Computed values

| compound | space group | case | method | result |
|---|---|---|---|---|
| TaNb3 | Fm-3m | - | WC+SOC | density of states N(E) averaged over approximately E<sub>F</sub> ± 0.2 eV 1.523 states/eV per atom; average electron speed at the Fermi level 5.030 10⁵ m/s |
| (110)-oriented MnCoAl<sub>2</sub> surface | P4/mmm | film thickness 7.9 Å | GGA-PBEsol | density of states N(E) averaged over approximately E<sub>F</sub> ± 0.2 eV 0.814 states/eV per atom; spin polarisation in the vicinity of the Fermi level -7.88 %; highest spin magnetic moment among all atomic sites 2.761 μB |
| GeSiC | P3m1 | - | GGA-PBEsol | density of states N(E) averaged over approximately E<sub>F</sub> ± 0.2 eV 0.210 states/eV per atom |
| (110)-oriented cubic TaC surface | - | film thickness 7.9 Å | DFT-LDA | density of states N(E) averaged over approximately E<sub>F</sub> ± 0.2 eV 0.490 states/eV per atom |
| SnMoS4 | Pmmn | sheet, 2 layers | PBE+D3(BJ) | density of states N(E) averaged over approximately E<sub>F</sub> ± 0.2 eV 0.356 states/eV per atom |
| (010)-oriented TiTaSi<sub>4</sub> surface | Amm2 | film thickness 3.6 Å | AM05 | density of states N(E) averaged over approximately E<sub>F</sub> ± 0.2 eV 0.984 states/eV per atom |
| (111)-oriented Pd surface | - | film thickness 9.0 Å | r²SCAN | density of states N(E) averaged over approximately E<sub>F</sub> ± 0.2 eV 2.058 states/eV per atom |
| (001)-oriented PdSi surface | P2<sub>1</sub>3 | film thickness 7.3 Å | GGA-PBEsol | density of states N(E) averaged over approximately E<sub>F</sub> ± 0.2 eV 0.338 states/eV per atom |
| MnGa<sub>2</sub>S<sub>4</sub> | R3m | isolated sheet, 1-layer-thick film | PBE+D3(BJ) | density of states N(E) averaged over approximately E<sub>F</sub> ± 0.2 eV 0.309 states/eV per atom; spin polarisation in the vicinity of the Fermi level 4.31 %; highest spin magnetic moment among all atomic sites 3.828 μB |
| (001)-oriented C54-TiSi<sub>2</sub> surface | - | film thickness 10.7 Å | DFT-LDA | density of states N(E) averaged over approximately E<sub>F</sub> ± 0.2 eV 0.545 states/eV per atom |
| (10-11)-oriented Ba<sub>2</sub>N surface | R-3m | film thickness 10.1 Å | GGA-PBEsol | density of states N(E) averaged over approximately E<sub>F</sub> ± 0.2 eV 0.551 states/eV per atom |
| LaSe | - | (110)-oriented film, ~8 Å thick, outermost La replaced by Pb | optB88-vdW | density of states N(E) averaged over approximately E<sub>F</sub> ± 0.2 eV 0.536 states/eV per atom |